Compound; Space group; System; Theory; Result
Li₂La₈Si₆O₂₄(O₂); P3̄; -; DFT-r2SCAN; calculated band gap 3.5 eV
γ-Ca2SiO4; Pnma; (100) surface; DFT-r2SCAN; surface energy 1.1 J/m2